First-principles data

Ruddlesden–Popper Sr₄Ti₃O₁₀, Sc dopant on a Ti site
functional: r2SCAN, against HSE06's band edges
donor depth below Ec: 3.10 eV
acceptor ionisation energy (EA − EV): 0.43 eV
deepest defect energy level (above the VBM or below the CBM, whichever is closer): 0.43 eV

MgSnAsP (I212121), Cr on Sn's site
functional: r2SCAN+rVV10, against HSE06's band edges
donor depth below Ec: 1.71 eV
acceptor ionisation energy (EA − EV): 1.09 eV
deepest defect energy level (above the VBM or below the CBM, whichever is closer): 0.62 eV

t-lanthanum orthovanadate, Ru dopant on a vanadium site
functional: r2SCAN, against HSE06's band edges
donor depth below Ec: 1.75 eV
acceptor ionisation energy (EA − EV): 3.66 eV
deepest defect energy level (above the VBM or below the CBM, whichever is closer): 1.75 eV
peak emission energy Eem of the defect: 1.56 eV
classical barrier for nonradiative carrier capture: 0.47 eV

ν-dysprosium orthoborate, H interstitial
functional: r2SCAN, against HSE06's band edges
remark: 4f levels left out
donor depth below Ec: 3.30 eV
deepest defect energy level (above the VBM or below the CBM, whichever is closer): 3.30 eV
acceptor ionisation energy (EA − EV): 3.98 eV
H⁺ interstitial formation energy at the top of the valence band (chemical potential from H₂ gas): -2.35 eV

In₆MoO₁₂ (No. 148), Ca dopant on an In site
functional: r2SCAN, against HSE06's band edges
donor depth below Ec: 2.38 eV
deepest defect energy level (above the VBM or below the CBM, whichever is closer): 1.29 eV
Ca acceptor ionization energy: 1.29 eV

Al₄GeO₈ (No. 12), P interstitial
functional: r2SCAN, against HSE06's band edges
donor depth below Ec: 1.60 eV
acceptor ionisation energy (EA − EV): 4.35 eV
deepest defect energy level (above the VBM or below the CBM, whichever is closer): 2.80 eV

gamma-magnesium orthogermanate, Sn interstitial
functional: r2SCAN, against HSE06's band edges
donor depth below Ec: 1.51 eV
acceptor ionisation energy (EA − EV): 5.10 eV
deepest defect energy level (above the VBM or below the CBM, whichever is closer): 1.93 eV

In4GeSe4 (Pa-3), interstitial Zn
functional: a hydrogen-like model (on r2SCAN's band mass)
remark: a hydrogen-like estimate
donor depth below Ec: 0.01 eV
deepest defect energy level (above the VBM or below the CBM, whichever is closer): 0.04 eV

Sr₂ZnS₃ (No. 62), As dopant on a S site
functional: r2SCAN, against HSE06's band edges
donor depth below Ec: 2.60 eV
acceptor ionisation energy (EA − EV): 1.51 eV
deepest defect energy level (above the VBM or below the CBM, whichever is closer): 1.51 eV

Hg₂ZnSe₃ (No. 9), Al interstitial
functional: a hydrogen-like model (on r2SCAN+rVV10's band mass)
remark: a hydrogen-like estimate
donor depth below Ec: 0.00 eV
deepest defect energy level (above the VBM or below the CBM, whichever is closer): 0.02 eV

Zn₃TeSe₂ (No. 9), Na interstitial
functional: a hydrogen-like model (on r2SCAN+rVV10's band mass)
remark: a hydrogen-like estimate
donor depth below Ec: 0.02 eV
deepest defect energy level (above the VBM or below the CBM, whichever is closer): 0.02 eV

Sb₃AsS₆ (No. 26), Fe dopant on a Sb site
functional: r2SCAN+rVV10, against HSE06's band edges
donor depth below Ec: 0.92 eV
acceptor ionisation energy (EA − EV): 1.09 eV
deepest defect energy level (above the VBM or below the CBM, whichever is closer): 0.53 eV

TaNbO₄ (No. 12), H interstitial
functional: r2SCAN, against HSE06's band edges
donor depth below Ec: 0.59 eV
deepest defect energy level (above the VBM or below the CBM, whichever is closer): 0.35 eV
acceptor ionisation energy (EA − EV): 0.35 eV
formation energy of H_i⁺ at the VBM: 1.18 eV

Sr3Ga3TaSi2O14 (P321), interstitial Cu
functional: r2SCAN, against HSE06's band edges
donor depth below Ec: 1.03 eV
deepest defect energy level (above the VBM or below the CBM, whichever is closer): 2.29 eV
acceptor ionisation energy (EA − EV): 4.78 eV

AgMg₂AlTe₄ (No. 121), F interstitial
functional: r2SCAN+rVV10, against HSE06's band edges
donor depth below Ec: 2.19 eV
acceptor ionisation energy (EA − EV): 0.48 eV
deepest defect energy level (above the VBM or below the CBM, whichever is closer): 0.48 eV

BaIn₂Se₄ (No. 70), Mn dopant on an In site
functional: r2SCAN+rVV10, against HSE06's band edges
donor depth below Ec: 2.24 eV
acceptor ionisation energy (EA − EV): 1.00 eV
deepest defect energy level (above the VBM or below the CBM, whichever is closer): 1.00 eV